DFT results

## interstitial Ru in amorphous Ir₄₅Ta₅₅, relaxed from the largest voids, mean over sites
PBEsol on r2SCAN geometries results
remark: not checked against measurements; a learned potential made the glass
insertion energy relative to bulk Ru: -0.08 eV
insertion energy at the transition state of the easiest hop, with respect to bulk Ru: 1.40 eV

## gaseous Zn(vinyl)2, name: divinylzinc
binary-encounter-Bethe (BEB) theory on Hartree-Fock orbitals with an ωB97M-V threshold results
remark: not checked against measurements
total electron ionization cross section at 10 eV: 0.133 Å²
total electron ionization cross section at 12 eV: 1.02 Å²
total electron ionization cross section at 15 eV: 2.53 Å²
total electron ionization cross section at 20 eV: 5.11 Å²
total electron ionization cross section at 30 eV: 8.87 Å²
total electron ionization cross section at 50 eV: 12.0 Å²

## hydroxylated HfO₂ (monoclinic) (1̄11), 2.3 terminal + 2.3 bridging OH/nm^2, reaction O-Hf(C5H5)(NMe2)2* + OH → O-Hf(C5H5)(NMe2)(OH)* + NMe2 (ligand's substitution by a radical; following O-H* + HfCp(NMe2)3 → O-Hf(C5H5)(NMe2)2* + HNMe2; the grafted Hf is bonded to two O of the surface), 1.31 nm² cell
RPBE//r2SCAN+rVV10 results
remark: not checked against measurements
overall reaction energy, from separated reactants to separated products: -2.93 eV

## gas-phase dissociative ionization e⁻ + GeH3(SMe) → GeH3 + SMe⁺ + 2 e⁻
ωB97M-V//ωB97X-D3(BJ) results
remark: not checked against measurements
reaction threshold energy from thermochemistry at 0 K: 12.31 eV

## the reaction Ru(CH2CHCH2)* + O* → Ru(CH2CCH2)* + OH* on Ru(0001)
r2SCAN+rVV10//rev-vdW-DF2 results
remark: the same calculation in rev-vdW-DF2 missed its lab check
activation barrier with respect to the separately adsorbed reactants: 1.95 eV

## Mo₃Al intermetallic (Pm3̄n, cubic), free-standing [111] NW (diameter 0.42 nm), 8 atoms per repeat, as Al2Mo6
DFT (r2SCAN) results
remark: partly reconstructed from the ideal cut; magnetic here, unlike the bulk, perhaps spuriously; functionals differ widely on its moments; its moments gain little, and may vanish with more k-points
maximum magnetic moment per atomic site: 0.39 Bohr magnetons
lowest site magnetic moment (largest moment taken as positive): -0.27 Bohr magnetons
sum of local magnetic moments per 8-atom cell: 0.01 Bohr magnetons

## C₂H₄⁺ formation from gas-phase C₂H₅ (e⁻ + C₂H₅ → C₂H₄⁺ + H + 2e⁻), parent molecule: ethyl radical
r2SCAN-D4//ωB97X-D3(BJ) results
remark: not checked against measurements
reaction threshold energy from thermochemistry at 0 K: 11.93 eV

## ZnS (P63mc), slip by 1/3[-12-10] on (10-10), between atomic planes 1.10 Å apart, between its closer planes
PBEsol on r2SCAN geometries results
remark: not checked against measurements
unstable stacking fault energy γ_usf with relaxation only normal to the slip plane: 1229 mJ/m²